SnSiO4 in No. 82, -3.6% uniaxial strain along [001]
functional: r²SCAN
remark: doubtful
hole mass (harmonic mean over directions): 4.344 m_e

B3 ZnO, +2.4% uniaxial strain along [110], other dimensions held
functional: GGA-PBEsol
hole mass (harmonic mean over directions): 0.328 m_e
energy relative to the unstrained cell: 3.482 meV/atom
uniaxial stress, positive in tension: 5.136 GPa
experiment: unstrained ZnO (wurtzite, P63mc): hole mass 0.59 m_e (single value)

CdCl2-type CdBr2, +3% uniaxial strain along [11-20]
functional: PBE+D3(BJ)
remark: doubtful
hole mass (harmonic mean over directions): 1.271 m_e

ScAgSe2 in P-3m1, +1.5% biaxial strain in the (0001) plane
functional: rev-vdW-DF2
hole mass (harmonic mean over directions): 0.266 m_e
energy relative to the unstrained cell: 3.297 meV/atom
mean in-plane stress, positive in tension: 1.595 GPa

Na2BrCl in No. 123
functional: LDA
hole mass (harmonic mean over directions): 1.029 m_e

hafnon (HfSiO4), at 6 GPa
functional: WC
remark: doubtful
hole mass (harmonic mean over directions): 2.148 m_e

InB3N4 in P-43m
functional: PBEsol+D3
remark: doubtful
hole mass (harmonic mean over directions): 1.013 m_e

Al2GaN3 in Immm
functional: GGA-PBE
hole mass (harmonic mean over directions): 0.710 m_e